Calculations on copper metastannate (space group #73) with r2SCANh yield a maximum local moment m_max of 0.74 μB, a Js of 0.00 T and an energy advantage of parallel spin alignment over the best alternative arrangement of -4 meV per magnetic atom.
Calculations on Sr6Y2Al4O15 (space group #5) with r2SCAN yield a heat of formation of -3.35 eV/atom.
Calculations on tungstic oxide (space group #227) with r2SCAN+U yield a net magnetization of 0.00 μB/atom.
With r2SCAN, we obtain for MnFe3PtB4 (112) (space group #105) a specific surface energy of 2.00 J m-2.
With r2SCAN+U, we obtain for YFeSc2O6 (space group Pna21) a volume of 12.5 Å³ per atom.
With a learned potential, on a structure that the potential relaxed and DFT didn't, we obtain for NbSb (space group #109) a MLIP-relaxed volume (no DFT relaxation) of 20.86 Å³ per atom, a ΔEf with both energy and relaxation from an ML potential instead of DFT of -0.285 eV/atom and a MLIP energy above competing phases (MLIP-relaxed structure, no DFT relaxation) of 100 meV per atom.
Calculations on FrFe2Cl7 (space group #166) with r2SCAN+U yield a volume of 33.6 Å³ per atom.
Calculations on Al2MoTe4 (space group #12) with r2SCAN+rVV10 yield a net magnetization of 0.00 μB/atom.
With r2SCAN+U+rVV10, we obtain for MnFeO2(OH) (space group #33) a calculated band gap of 1.17 eV.
With r2SCAN, we obtain for Mn3RuSi4 (space group #146) a volume of 12.3 Å³ per atom.
With the learned potential PET-MAD, at its own relaxed structure and not DFT's, we obtain for Ba2C3 (space group #12) an equilibrium volume predicted by a machine-learned interatomic potential of 20.38 Å³ per atom, a formation energy from a machine learning potential at its own optimized geometries of -0.164 eV/atom and a formation energy with respect to competing phases, with relaxations and energies from the same ML interatomic potential of 6 meV per atom.
With r2SCAN+rVV10, we obtain for CuIn2GeO6 (space group #15) a maximum local moment m_max of 0.68 μB, a Js of 0.00 T and an energy advantage of parallel spin alignment over the best alternative arrangement of -1 meV per magnetic atom.
Calculations on BaPd4Sn12 (space group #204) with r2SCAN yield a net magnetization of 0.00 μB/atom.
With r2SCAN+U, we obtain for WMoO4 (space group Cmmm) a calculated band gap of 0.43 eV.
With r2SCAN, we obtain for ReFe16Al34 (space group #87) a K0 of 128 GPa.
With r2SCAN+rVV10, we obtain for InSnGeN3 (space group #173) (spin-paired calculation) a heat of formation of -0.07 eV/atom.